DFT results

- Mn3Ga4 (R-3m): PET-OMat-S (machine-learned potential) bulk modulus 67 GPa
- Ta4AuSiC2 (No. 187): MACE-MPA-0 (machine-learned potential) bulk modulus 207 GPa
- Ag4CuIn3 (No. 156): PBEsol bulk modulus 88 GPa
- Pt4Co3NiGa4 (No. 2): PET-OMat-S (machine-learned potential) bulk modulus 171 GPa
- Zr4As3N (No. 221): PBEsol bulk modulus 144 GPa
- SrNiTeO6 (No. 149): PBEsol bulk modulus 107 GPa
- In2Ga3As2Sb3 (Imm2): PBEsol bulk modulus 53 GPa
- Sb4Te3SeBr4 (No. 156): HSE06+D3 bulk modulus 18 GPa
- Fe3Ge2 (No. 166): r2SCAN (remark: doubtful) bulk modulus 122 GPa
- HfTiS4 (Imma): r2SCAN bulk modulus 52 GPa
- Li2SOH2 (Pmn21): PBEsol bulk modulus 33 GPa
- Au4In5Sn3 (No. 160): PBEsol bulk modulus 74 GPa
- In3Al2Ga2P2As5 (No. 8): PBEsol bulk modulus 67 GPa
- CdMgZn4O6 (No. 8): MACE-MPA-0+D3(BJ) (machine-learned potential) bulk modulus 124 GPa
- Sr3CaZn2 (P4/mmm): PBEsol bulk modulus 22 GPa
- Y2RuNi (P4/mmm): PBEsol bulk modulus 108 GPa
- Sc3NiCu2 (Cmmm): PBEsol bulk modulus 105 GPa
- Ni4Mn3Fe (I4/mmm): PBEsol bulk modulus 147 GPa
- TiNb2Mo5 (I4/mmm): PBEsol bulk modulus 232 GPa
- rock-salt SnTe (Fm-3m): r2SCAN bulk modulus 44 GPa; vs experiment: bulk modulus = 43.5 GPa (cubic, 300 K)
- Ba4CaAg (No. 123): PBEsol bulk modulus 14 GPa
- Sc3Pt3CuGe2 (No. 189): PET-MAD-S 1.6 (machine-learned potential) bulk modulus 139 GPa
- CsRhSe2 (R3m): PBEsol bulk modulus 58 GPa
- Mg3PtPd2 (P4/mmm): PBEsol bulk modulus 116 GPa
- In3Al2P5 (No. 12): PBEsol bulk modulus 92 GPa
- K2TeBr4 (No. 139): PBEsol bulk modulus 11 GPa
- AuInBi (No. 186): r2SCAN bulk modulus 58 GPa
- In2Al2AsSb3 (No. 1): PET-OMAD-S+D3(BJ) (machine-learned potential) bulk modulus 53 GPa
- AuBi2Te (No. 166): PET-OMat-S (machine-learned potential) bulk modulus 54 GPa
- Ir2ZnAl (No. 123): MACE-MPA-0 (machine-learned potential) bulk modulus 233 GPa
- FeBiO4 (No. 65): PBEsol (remark: doubtful) bulk modulus 148 GPa
- Hf3N (No. 182): r2SCAN bulk modulus 168 GPa